1. monoclinic Ga₂O₃, P substitutional on O, on the 4i (0.5, 0, 0.76) site: r2SCAN with HSE06 band edges (remark: further charges may be stable) number of unpaired spins in charge state +3 0.00, number of unpaired spins in charge state +1 0.00, number of unpaired spins in charge state 0 1, number of unpaired spins in charge state -1 0.00
2. Bi12SiO20 (I23), Ni on Bi's site: r2SCAN with HSE06 band edges number of unpaired spins in charge state +1 0.00, number of unpaired spins in charge state 0 1, number of unpaired spins in charge state -1 2, number of unpaired spins in charge state -2 1, number of unpaired spins in charge state -3 0.00
3. black ZnP₂, Zn vacancy, Wyckoff position 4e at (0.08, 0.25, 0.39): r2SCAN with HSE06 band edges (remark: further charges may be stable) number of unpaired spins in charge state 0 0.00, number of unpaired spins in charge state -1 1, number of unpaired spins in charge state -2 0.00
4. Zn₄B₆O₁₃ (I4̄3m, No. 217), Mn substitutional on Zn: r2SCAN with HSE06 band edges number of unpaired spins in charge state +2 3, number of unpaired spins in charge state +1 4, number of unpaired spins in charge state 0 5
5. ordered Mg₀.₅Hg₀.₅Te (I4̄2d, No. 122), Te-on-Hg antisite defect: r2SCAN+rVV10 with HSE06 band edges (remark: further charges may be stable) number of unpaired spins in charge state +2 0.00, number of unpaired spins in charge state +1 1, number of unpaired spins in charge state 0 0.00, number of unpaired spins in charge state -2 0.00
6. Pr₂O₂Te (I4/mmm, No. 139), Te vacancy: r2SCAN with HSE06 band edges (remark: further charges may be stable) number of unpaired spins in charge state +2 0.00, number of unpaired spins in charge state +1 1, number of unpaired spins in charge state 0 0.00
7. Ca₃Al₂O₆ (I4/mmm, No. 139), Li substitutional on Ca, Wyckoff position 4e at (0, 0, 0.18): r2SCAN with HSE06 band edges (remark: further charges may be stable) number of unpaired spins in charge state 0 1, number of unpaired spins in charge state -1 0.00
8. CaGeO3 perovskite (Pnma), N on O's site, site 8d at 0.21 0.54 0.71: r2SCAN with HSE06 band edges number of unpaired spins in charge state +1 2, number of unpaired spins in charge state 0 1, number of unpaired spins in charge state -1 0.00
9. wurtzite CdS, Ag substitutional on Cd: r2SCAN+rVV10 with HSE06 band edges (remark: further charges may be stable) number of unpaired spins in charge state 0 1, number of unpaired spins in charge state -1 0.00
10. CaAlO(BO₃) (Ccc2, No. 37), La substitutional on Ca: r2SCAN with HSE06 band edges (remark: further charges may be stable) number of unpaired spins in charge state +1 0.00, number of unpaired spins in charge state 0 1
11. Li₄InAsO₆ (C2, No. 5), Si substitutional on As: r2SCAN with HSE06 band edges (remark: further charges may be stable) number of unpaired spins in charge state 0 1, number of unpaired spins in charge state -1 0.00
12. Cu4SiP8 (I41/a), Si vacancy: r2SCAN with HSE06 band edges number of unpaired spins in charge state -2 2, number of unpaired spins in charge state -3 1, number of unpaired spins in charge state -4 0.00